r2SCAN, with independent particles run on ZrNi4Ge2 [P42/mnm, No. 136] finished: imaginary part of the film's refractive index at 365 nm = 2.13, refractive index n of the film at 365 nm = 2.25
r²SCAN run on InGaO3 II finished: ρ = 6.71 g/cm3, energy above the lowest-energy combination of other phases = -2 meV per atom, cohesive energy E_c = 4.72 eV atom⁻¹
r2SCAN+U run on Mg2MoO4 [P4122, No. 91] finished: volume = 11.3 Å³/atom
r²SCAN run on NaBaSi [Cmcm] finished: electron–phonon coupling constant times mean square phonon energy (r2SCAN, including any spin–orbit correction) = 76 meV², logarithmic moment ω_log of the Eliashberg spectral function at the r2SCAN level, after any spin-orbit correction = 13.8 meV
r2SCANh run on GaAs3O6 [Cmc21, No. 36] finished: volume = 15.5 Å³/atom
optB86b-vdW run on Bi3Se4 [R-3m] finished: ρ = 7.72 g/cm3, energy above the lowest-energy combination of other phases = 53 meV per atom, electronic density of states at the Fermi level N(E_F) = 0.37 per eV per atom
r²SCAN run on EuRuB4 [Pbam, No. 55], (110) slab finished: WF = 2.95 eV
HSE run on MgSnAsP [Cc, No. 9] finished: formation energy per atom = -0.39 eV atom⁻¹
r²SCAN run on TlY5Te4 [I4/m] finished: magnetization M = 0.00 Bohr magnetons per atom
r2SCAN+rVV10 run on Sc2O [I41/amd, No. 141] finished: principal plasma energy ratio ħω_p,mid/ħω_p,max = 0.75, flat-surface absorptance averaged over the solar spectrum = 52 %, daylight transmittance at a film thickness of 10 nm = 33 %, plasmonic figure of merit −ε′/ε″ at 1064 nm = 0.08, R(1064 nm) = 53 %, absolute reflectance anisotropy between polarizations at 1064 nm = 3 points
r²SCAN run on PrAgSb2 [P4/nmm] finished: bulk modulus K = 68 GPa
r2SCAN+rVV10 run on CuSb [P63/mmc, No. 194], (11-22) slab finished: WF = 4.60 eV
r²SCAN run on SrHgCl4 [I41/a, No. 88], (211) slab finished: surface formation energy = 0.22 J/m²
strained cells' stresses (r2SCAN+rVV10) run on AlS [P63/mmc], temperature: 300, carriers: holes, doping: 19 finished: AMSET input longitudinal modulus = 63 GPa
r²SCAN run on TcCo2In4 [P4/mmm, No. 123] finished: largest atomic magnetic moment = 1.51 μ_B, magnetic polarization J = 0.00 T, modulus of the electron spin polarization P(E_F) = 0.00 %
AMSET (on r2SCAN's bands) run on chalcopyrite silver aluminum ditelluride finished: electron mobility (μ_e) in the PD = 671.5 cm2/V·s, hole drift mobility in the photodiode = 109.0 cm2/V·s